At the r²SCAN level, oxygen vacancy near the a-Al2O3/a-InGa3Zn2O8 interface (a-InGa3Zn2O8 side, 2.4 Å from interface 1, local coordination 2 Ga + 2 Zn) (remark: one site in one model; one charge is only metastable; the glass itself may hold the carrier; includes a wider rearrangement of the stack; not converged with the cell's size; a lower structure may be missing; the same calculation in HSE06 missed its lab check) shows a trap energy ET − EV for the +2/+1 transition, with respect to the a-InGa3Zn2O8 valence band of 2.02 eV and a trap energy ET − EV for the +2/0 transition, with respect to the a-InGa3Zn2O8 valence band of 1.76 eV.
According to r²SCAN, interstitial H near the a-HfO2/a-InGa3Zn2O8 interface (depth of 6.0 Å in amorphous HfO2 from interface 2, 1 O neighbor(s) in charge state +1, 2 Hf neighbor(s) in charge state -1) (remark: one site in one model; one charge is only metastable; not converged with the cell's size; the same calculation in HSE06 missed its lab check) has a trap energy ET − EV for the +1/0 transition, with respect to the a-InGa3Zn2O8 valence band of 4.50 eV and a trap energy ET − EV for the +1/-1 transition, with respect to the a-InGa3Zn2O8 valence band of 2.71 eV.